Simulation summary

vdW-DF-cx gives Sn incorporated on the Ge sublattice (Sn_Ge) in A15 Cr3Ge (1 in 8) a density of states within about 0.4 eV of the Fermi level of 0.790 states/eV per atom.

r²SCAN gives a (110) film of CaSnO3 (about 12 Å thick (on the ordered crystal's own axes), with Pb for the outermost Ca) an ionization potential of 6.0 eV.

GGA-PBEsol predicts that Ga2TeS5 in P1 has a mean electronic relative permittivity of 6.767 and a long-wavelength refractive index (mean over directions) of 2.601.

HSE predicts that Sc3PdGaSn in I4/mmm has a volume of 20 Å³/atom.

HSE predicts that the neutral C vacancy (V_C) (next to 3 Hf and 3 Nb) in trigonal Nb3TaHf2C6 in P-3m1 (48-atom cell, from the pure elements) (remark: doubtful: it includes the strain energy of another functional's geometry) has a formation energy of 0.9 eV.

HISS gives V substituting for Mn in θ-MnN in I4/mmm (1 in 16) (remark: doubtful) a net spin moment of the cell of 2.194 μB.

LDA predicts that NiAgCu2 in R-3m has a density of states within about 0.2 eV of the Fermi level of 0.544 states/eV per atom and a mean Fermi velocity of 5.378 10⁵ m/s.

PET-OMat-S (machine-learned potential) predicts that vanadium incorporated on the Ti sublattice in orthorhombic Ti2HfB4 in Immm (1 in 10) has a substitution energy of 0.2 eV.

GGA-PBEsol predicts that the (110) surface of Ca2PtPd in Fm-3m (7.3 Å film) has a surface energy of 0.9 J/m2.

GW (G₀W₀@PBE) gives the monoclinic MnAgO4(010) surface in P21/c (4.2 Å film) a calculated smallest direct gap of 3.541 eV.

r²SCAN gives the monoclinic PtSeTe(010) surface in C2/m (4.0 Å film) a density of states within about 0.2 eV of the Fermi level of 0.411 states/eV per atom.

TM predicts that the tetragonal MoWNbTa(110) surface in P4mm (4.5 Å film) (remark: doubtful: it includes the strain energy of another functional's geometry) has a surface energy of 3.2 J/m2.

MACE-MPA-0 (machine-learned potential) predicts that a neutral Rh-on-Zn antisite (Rh_Zn) (next to 4 Rh and 8 Zn) in monoclinic Zn5Cu2Rh in C2/m (32-atom cell, from the pure elements) has a formation energy of -0.2 eV.

r2SCAN0 gives orthorhombic BaP2O4H4 in Ccce a calculated widest gap near the Fermi level of 7.563 eV and a calculated gap between filled and empty levels of 7.563 eV.

r²SCAN gives the neutral Se vacancy (V_Se) in a sheet of BiSeBr (36-atom cell) a calculated widest gap near the Fermi level of 1.204 eV and a calculated gap between filled and empty levels of 1.204 eV.

r²SCAN gives rhombohedral Hf3Ti2C3N2 in R3m a density of states within about 0.4 eV of the Fermi level of 0.241 states/eV per atom.